Calculated properties

1. Ta3Ge (Pm-3m): PBE calculated band gap 0.0 eV; vs measured: Ta3Ge (phase not stated): band gap 0 eV (a metal, no gap)
2. ordered Sn0.5Si0.5O2 (Cmmm): GW (G0W0@PBEsol) calculated band gap 3.7 eV